{"compound": "hexagonal GST124(10-11) surface", "system": "t_film = 11.2 Å", "method": "DFT (PBE)", "remark": "doubtful", "mean density of states in a window of roughly ±0.2 eV centred on EF [states/eV per atom]": 0.392}
{"compound": "Fe2PtPd(110) surface", "space_group": "Pmmm", "system": "t_film = 8.7 Å", "method": "DFT (PBE)", "mean density of states in a window of roughly ±0.2 eV centred on EF [states/eV per atom]": 0.893, "near-EF spin polarization [%]": -62.34, "maximum local spin moment [Bohr magnetons]": 3.025}